Computed values

Compound, Symmetry, Functional, Remark, top zone-centre optical mode [1/cm]
Ca2PtN2, I4/mmm, SevenNet-l3i5 (machine-learned potential), without LO-TO splitting, 598